Calculated properties

Formula & Symmetry & System & measured & Functional & Result \\
\hline
tetragonal TbNi2Sb2 & #129 & - & - & r2SCAN & density ρ 9.01 g/cm³; energy relative to competing phases 89 meV/atom; N(EF) 0.39 per eV per atom \\
orthorhombic Ca15OsO16 & #65 & - & - & r2SCAN & density ρ 4.05 g/cm³; energy relative to competing phases 94 meV/atom; cohesive energy 5.64 eV atom⁻¹ \\
tetragonal Sr2CoSb2 & #122 & - & - & r2SCAN+rVV10 & density ρ 5.24 g/cm³; energy relative to competing phases 168 meV/atom; cohesive energy 3.64 eV atom⁻¹ \\
trigonal LiHgGaF6 & #163 & - & - & r2SCAN+rVV10 & density ρ 5.98 g/cm³; energy relative to competing phases 3 meV/atom; cohesive energy 3.78 eV atom⁻¹ \\
orthorhombic BiNbO4 & #52 & - & BiNbO4 (phase not stated): density = 7.297 g/cm³ (from XRD lattice parameters) & r2SCAN & density ρ 7.23 g/cm³; energy relative to competing phases -38 meV/atom; cohesive energy 5.65 eV atom⁻¹ \\
rhombohedral Bi3SbTe6 & #166 & - & - & r2SCAN+rVV10 & density ρ 7.29 g/cm³; energy relative to competing phases -2 meV/atom; cohesive energy 2.78 eV atom⁻¹ \\
AlTaO4 & Cmmm & - & AlTaO4 (alumotantite, Pbcn): density = 7.47 g/cm³ & r2SCAN & density ρ 7.30 g/cm³; energy relative to competing phases 57 meV/atom; cohesive energy 6.95 eV atom⁻¹ \\
orthorhombic Fe2GaB2 & #65 & - & - & r2SCAN & density ρ 7.38 g/cm³; cohesive energy 5.04 eV atom⁻¹; N(EF) 0.165 per eV per atom \\
orthorhombic BaYScO4 & #62 & - & - & r2SCAN & density ρ 5.51 g/cm³; energy relative to competing phases 64 meV/atom; cohesive energy 6.63 eV atom⁻¹ \\
tetragonal Re9Al8Si10 & #107 & - & - & r2SCAN & density ρ 9.98 g/cm³; energy relative to competing phases 29 meV/atom; cohesive energy 5.79 eV atom⁻¹; N(EF) 0.14 per eV per atom \\
orthorhombic GeO2 & #61 & - & GeO2 (phase not stated): density = 4.228 g/cm³ (298 K), cohesive energy = 5.01 eV per atom (heats of formation) & r2SCAN & density ρ 5.96 g/cm³; cohesive energy 4.90 eV atom⁻¹ \\
trigonal Ni9Pd4SiTe25 & #143 & - & - & r2SCAN & density ρ 7.45 g/cm³; energy relative to competing phases 34 meV/atom; cohesive energy 3.30 eV atom⁻¹; N(EF) 0.44 per eV per atom \\
Cs6Ag3Ta2SbTe8Se4 & Fddd & - & - & r2SCAN+rVV10 & density ρ 5.32 g/cm³; energy relative to competing phases 26 meV/atom; cohesive energy 3.52 eV atom⁻¹ \\
hexagonal ErMgNi & #189 & no spin & - & r2SCAN & density ρ 7.17 g/cm³; N(EF) 0.818 per eV per atom \\
orthorhombic Sr3Cl2F4 & #38 & - & - & r2SCAN+rVV10 & density ρ 4.27 g/cm³; energy relative to competing phases 103 meV/atom; cohesive energy 5.11 eV atom⁻¹ \\
CaV2O6 & R-3 & - & - & r2SCAN & density ρ 3.23 g/cm³; cohesive energy 5.89 eV atom⁻¹ \\
tetragonal HgTe & #136 & - & HgTe (F-43m): density = 8.17 g/cm³, cohesive energy = 295 kJ/mol (heats of formation) & r2SCAN+rVV10 & density ρ 7.43 g/cm³; energy relative to competing phases 57 meV/atom; cohesive energy 1.73 eV atom⁻¹; N(EF) 0.00 per eV per atom \\
ErOF & Pnma & - & ErOF (phase not stated): density = 8.65 g/cm³ & r2SCAN & density ρ 9.49 g/cm³; energy relative to competing phases 50 meV/atom \\
tetragonal PbSn2O6 & #136 & - & - & r2SCAN & density ρ 7.85 g/cm³; energy relative to competing phases 9 meV/atom; cohesive energy 4.49 eV atom⁻¹ \\
InAlSbAs & R3m & - & - & r2SCAN+rVV10 & density ρ 4.92 g/cm³; energy relative to competing phases 79 meV/atom; cohesive energy 3.39 eV atom⁻¹ \\
monoclinic Cu4As7TeO24 & #5 & - & - & r2SCAN & density ρ 5.78 g/cm³; energy relative to competing phases 19 meV/atom; cohesive energy 4.06 eV atom⁻¹; N(EF) 0.21 per eV per atom \\
trigonal B4As3S4 & #147 & - & - & r2SCAN+rVV10 & density ρ 3.43 g/cm³; energy relative to competing phases 10 meV/atom; cohesive energy 4.59 eV atom⁻¹ \\
trigonal HgTiTeO6 & #149 & - & - & r2SCAN+rVV10 & density ρ 6.94 g/cm³; energy relative to competing phases 7 meV/atom; cohesive energy 4.52 eV atom⁻¹ \\
Pd8InB & P-31m & - & - & r2SCAN & density ρ 11.06 g/cm³; energy relative to competing phases -11 meV/atom; cohesive energy 4.49 eV atom⁻¹; N(EF) 0.31 per eV per atom \\
tetragonal Bi2SCl4 & #140 & - & - & r2SCAN+D4 & density ρ 4.93 g/cm³; energy relative to competing phases 110 meV/atom \\
hexagonal ThRh2In & #194 & - & - & r2SCAN & density ρ 11.29 g/cm³; energy relative to competing phases 51 meV/atom; cohesive energy 5.61 eV atom⁻¹; N(EF) 0.68 per eV per atom \\
Sr2La4Cu4O13 & Cmmm & - & - & r2SCAN & density ρ 6.63 g/cm³; cohesive energy 5.58 eV atom⁻¹; N(EF) 0.075 per eV per atom \\
monoclinic In3Al3SiS8 & #5 & - & - & r2SCAN+rVV10 & density ρ 3.32 g/cm³; energy relative to competing phases 15 meV/atom; cohesive energy 4.18 eV atom⁻¹ \\
trigonal Li5Nb8O16 & #164 & - & - & r2SCAN & density ρ 5.50 g/cm³; energy relative to competing phases 90 meV/atom; cohesive energy 6.19 eV atom⁻¹; N(EF) 0.09 per eV per atom \\
hexagonal MgS & #194 & - & MgS (Fm-3m): cohesive energy = 4.01 eV per atom (298 K); MgS (cubic, Fm-3m): density = 2.68 g/cm³ (theoretical density) & r2SCAN+rVV10 & density ρ 2.67 g/cm³; cohesive energy 4.13 eV atom⁻¹ \\
monoclinic Na7Cu2Ag2TlAs4 & #8 & - & - & r2SCAN+rVV10 & density ρ 4.81 g/cm³; energy relative to competing phases 34 meV/atom; cohesive energy 2.70 eV atom⁻¹ \\
monoclinic TaS3 & #11 & no spin & TaS3 (monoclinic, P21/m): density = 6.2 g/cm³ (X-ray diffraction) & r2SCAN+rVV10 & density ρ 6.14 g/cm³; cohesive energy 5.35 eV atom⁻¹ \\